Calculated properties

- AuPdBa4 in C2/c, monoclinic: DFT-PBEsol mean atomic volume 44.0 Å^3/atom
- (101) rubidium calcium fluoride surface in P4/mbm, tetragonal, 14.5 Å thick film: DFT (r2SCAN) electron affinity χ 1.51 eV